First-principles data

An O atom (bonded to 4 Zn; 3.97 Å from the defect) at an O vacancy (charge 0; the missing O was bonded to 4 Zn; nearest metals Zn at 1.7 Å, Zn at 1.9 Å, Zn at 2.1 Å, Zn at 2.8 Å and Zn at 2.9 Å) in amorphous indium zinc oxide with an atomic In:Zn ratio of 1:5 was studied in LAK on r²SCAN geometries (remark: such values missed their lab check; a learned potential made the glass; it may ionize in a larger cell), where its C_Q (e²qQ/h) of ¹⁷O equals 1.82 MHz.

Off-center N on the Si site in RhSi [#198] was studied in DFT-r2SCAN (remark: not checked against measurements), where its formation energy relative to the most stable N site in the extreme Rh-rich limit, where a native defect has zero formation energy equals 0.00 eV, its formation energy relative to the most stable N site in the extreme Si-rich limit, where a native defect has zero formation energy equals 2.27 eV and its E_f − E_f,min for N sites at mid-range chemical potentials equals 0.47 eV.

the gas-phase reaction Cu(dmap) → Cu + dmap (dmap: 1-dimethylamino-2-propoxo) was studied in PBE0-D3(BJ) (remark: not checked against measurements), where its bond dissociation enthalpy (BDE) at 298 K equals 268.8 kJ/mol and its entropy of reaction, ΔS_rxn (T = 298 K, P = 1 bar) equals 143 J/(mol K).

Within rev-vdW-DF2, the CH2CCHC* + O* → CHCCHC* + OH* step on the (0001) surface of Ru (remark: not checked against measurements) is found to have a reaction energy with each species adsorbed separately of 0.46 eV.